LDA against the same mixture relaxed again run on VTiZr₂N₄ (space group R-3m, no. 166), compare: mixture finished: LDA energy relative to the mixture of competing phases = 121 meV atom⁻¹